First-principles data

Task: estimate the PBEsol ΔSCF on r²SCAN+rVV10 geometries result for a C atom (in C2H6In; bonded to 3 H and In; one of 2 alike) of reacted InMe3 (split into C2H6FIn (with F from the slab, with no bond to the surface) and CH3 (on Si)) on Si(100)-(2×1), with one F on each dimer atom (coverage 0.85 per nm²) (remark: its lab check passed, but had no case like this; other products may be lower).
Answer: C 1s binding energy (referenced to the vacuum level of the adsorbate-free surface, calibrated to one measured line) 289.83 eV

Q: What does r²SCAN+rVV10 give for a full inhibitor layer of trimethoxy(propyl)silane (bound by Si(nPr)(OMe)3 → SiC6H15O3* + ½ H2) on clean ruthenium (0001) surface (1.57 nm² cell, 1.9 molecules per nm²) (remark: this method missed its lab check on layers' densities and losses)?
A: The mean ΔE_r per molecule is -1.43 eV and the adsorption reaction energy of the weakest-bound molecule in the layer (negative = exothermic) is -1.11 eV.

Task: estimate the ωB97M-V//r²SCAN+rVV10 result for hexafluorobutadiene adsorbed on bare amorphous InGaZnO4 (coverage 0.86 per nm², intact) (remark: not checked against measurements; one small patch, and a learned potential made the glass; a bond of the surface opens).
Answer: adsorption energy, defined as E(adsorbate/surface) − E(surface) − E(free adsorbate) -3.38 eV

Task: estimate the PBE0-D3(BJ)//ωB97X-D3(BJ) result for the gas-phase dissociative ionization e⁻ + ZnH(OSiMe3) → Zn(OSiMe3) + H⁺ + 2 e⁻ (remark: not checked against measurements).
Answer: thermochemical threshold E_th(0 K) 16.99 eV